Computed values

a single Ti adatom on Cu(100)
functional: RPBE
remark: the same calculation in r2SCAN+rVV10 missed its lab check on metal adatoms
atomic adsorption energy with respect to the isolated atom (negative means binding): -3.079 eV

single W adatom on a pseudomorphic Nb monolayer on W(110)
functional: RPBE
remark: the same calculation in r2SCAN+rVV10 missed its lab check on metal adatoms; functionals disagree on its spin; the added element's arrangement is assumed
atomic adsorption energy with respect to the isolated atom (negative means binding): -5.193 eV

a single Cu adatom on two layers of pseudomorphic W on Mo(110)
functional: r2SCAN+rVV10
remark: this method missed its lab check on metal adatoms; the added element's arrangement is assumed
atomic adsorption energy with respect to the isolated atom (negative means binding): -3.874 eV

single Ru adatom on a pseudomorphic Mo monolayer on Ru(0001)
functional: RPBE
remark: the same calculation in r2SCAN+rVV10 missed its lab check on metal adatoms; the added element's arrangement is assumed
atomic adsorption energy with respect to the isolated atom (negative means binding): -5.800 eV

one Ru atom coadsorbed with 0.25 monolayer of I on Rh(111)
functional: RPBE
remark: the same calculation in r2SCAN+rVV10 missed its lab check on metal adatoms; the adatom is metastable, as it's lower once it enters or rearranges the surface; functionals disagree on its spin; the added element's arrangement is assumed
atomic adsorption energy with respect to the isolated atom (negative means binding): -3.994 eV

individual Ru atom on the (110) surface of Ta
functional: RPBE
remark: the same calculation in r2SCAN+rVV10 missed its lab check on metal adatoms
atomic adsorption energy with respect to the isolated atom (negative means binding): -6.422 eV

a single Mo adatom on Co(0001) with Ir in a quarter of its top layer
functional: RPBE
remark: the same calculation in r2SCAN+rVV10 missed its lab check on metal adatoms; functionals disagree on its spin; the added element's arrangement is assumed
atomic adsorption energy with respect to the isolated atom (negative means binding): -3.604 eV

Zr on graphene (one adsorbed atom)
functional: DFT (PBEsol)
remark: the same calculation in r2SCAN+rVV10 missed its lab check on metal adatoms
atomic adsorption energy with respect to the isolated atom (negative means binding): -2.494 eV

Ru/Pt(2 ML)/Ir(111) (single adatom, pseudomorphic film)
functional: DFT (PBEsol)
remark: the same calculation in r2SCAN+rVV10 missed its lab check on metal adatoms; the added element's arrangement is assumed
atomic adsorption energy with respect to the isolated atom (negative means binding): -4.819 eV